DFT results

## AlBiO4 [Cmmm, No. 65], neutral vacant Al site, 24-atom supercell, referenced to the pure elements
rMS-RPBEl results
remark: doubtful: it includes the strain energy of another functional's geometry
defect formation energy: 12.43 eV

## Ca2PdZn3Al4 [P-4m2], neutral Ca vacancy, 30-atom cell, from the pure elements
optB86b-vdW results
remark: doubtful: it includes the strain energy of another functional's geometry
defect formation energy: 3.22 eV

## Zr5Rh2Pt [Fmmm, No. 69], neutral B in an interstitial position, 32-atom supercell, referenced to the pure elements
MS-PBEl results
remark: doubtful: it includes the strain energy of another functional's geometry
defect formation energy: -0.11 eV

## Hf3Zr3TaN8 [R-3m, No. 166], neutral Ta-on-Hf antisite, 30-atom supercell, referenced to the pure elements
DFT-PBEsol results
defect formation energy: 1.52 eV

## PdTe2O5 [C2/c, No. 15], neutral interstitial O, 32-atom supercell, referenced to the pure elements
DFT-PBEsol results
remark: doubtful: it relaxed to a cell whose proportions differ from the given one's by over 8%
defect formation energy: 0.57 eV

## In3Al3PAs5 [R3, No. 146], neutral P-on-Al antisite (site 2 of 3), 24-atom supercell, referenced to the pure elements
MACE-MPA-0 (machine-learned potential) results
defect formation energy: 2.16 eV

## Au8CuSn2 [Immm], neutral Cu-on-Au antisite (12-fold site), 33-atom cell, from the pure elements
DFT (r2SCAN) results
defect formation energy: -0.20 eV

## TiNbMo14 [Cmmm, No. 65], neutral Nb-on-Mo antisite (site 3 of 6), 32-atom supercell, referenced to the pure elements
DFT (r2SCAN) results
defect formation energy: 0.03 eV

## Ti2Ru4PtAl3 [R3m, No. 160], neutral vacant Ru site (site 2 of 4), 30-atom supercell, referenced to the pure elements
DFT-PBEsol results
defect formation energy: 2.59 eV

## Ti2MoAlC2 [P6_3mc, No. 186], neutral Ti-on-Al antisite, 48-atom supercell, referenced to the pure elements
PET-MAD-S 1.6 (machine-learned potential) results
defect formation energy: 0.52 eV

## Pt3AuZn2 [P4/mmm, No. 123], neutral O in an interstitial position, 24-atom supercell, referenced to the pure elements
hybrid DFT (HSE06) results
remark: doubtful: it includes the strain energy of another functional's geometry
defect formation energy: 2.71 eV

## Y3TiGa12 [P4/mmm], neutral Ti-on-Y antisite (site 1 of 2), 32-atom cell, from the pure elements
r2SCAN+SOC results
defect formation energy: 1.11 eV